{"compound": "a-InGaZnO4 (cooling rate 3 K/ps)", "system": "O atom (of those within 4 Å) whose 1s level changes most at an O vacancy holding two H (charge 0)", "method": "HSE06 ΔSCF on r2SCAN geometries", "remark": "not checked against measurements; a learned potential made the glass; some sites include a lasting rearrangement of the glass", "O 1s BE shift vs. the defect-free film's O mean (average of 7 sites) [eV]": -0.22, "O 1s core-level binding energy shift relative to the O average in the defect-free film (minimum over 7 sites) [eV]": -0.69, "O 1s core-level binding energy shift relative to the O average in the defect-free film (maximum over 7 sites) [eV]": 0.25, "dispersion (1 s.d.) of oxygen 1s core-level shifts among 7 sites [eV]": 0.36}